compound	case	method	remark	initial-state O 1s binding-energy shift (relative to its element's mean in the defect-free film) [eV]	initial-state O 1s binding-energy shift (relative to the same atom without the defect) [eV]
low-density amorphous InGaZnO4 (5.24 g/cm³)	O atom (bonded to 1 In and 2 Ga; 2.78 Å from the defect) at an O vacancy holding one H (charge -1; as H on metal; the missing O was bonded to 2 In and 1 Ga; nearest metals Ga at 1.8 Å, In at 2.2 Å, In at 2.5 Å, Ga at 3.2 Å and In at 3.5 Å)	DFT (r2SCAN)	not checked against measurements; a learned potential made the glass; metals trap two of the electrons, and in HSE06 such forms are almost never as stable as charge +1; includes a lasting rearrangement of the glass; without the cell's charged background, about 0.2 eV higher per unit of positive charge; with the core hole its sign may differ	0.22	-0.18